[DFT-r2SCAN] Zr8N9 in Cmcm, No. 63: incompressibility = 245 GPa